Simulation summary

With DFT-PBEsol, we obtain for CsRbAuP [#40] (remark: doubtful) a static k value of 14.8.
Calculations on MgPSe2Br [#12] with DFT-PBEsol (remark: without LO-TO splitting) yield an ω_max(Γ) of 365 cm-1.
Calculations on HgMg5S3Se3 [#156] with DFT-PBEsol yield a c13 of 36.07 GPa, a c33 of 84.02 GPa, a c44 of 13.40 GPa, a Poisson's ratio (Voigt–Reuss–Hill average) of 0.362, a polycrystalline P-wave velocity of 4.488 km/s and an aggregate shear-wave velocity VS of 2.085 km/s.
Calculations on LiSnAs [#166] (-1% biaxial strain in the (10-10) plane) with PET-OMAD-S (machine-learned potential) yield a strain energy of 0.960 meV atom⁻¹ and a half-trace of the in-plane stress tensor (compression negative) of -0.694 GPa.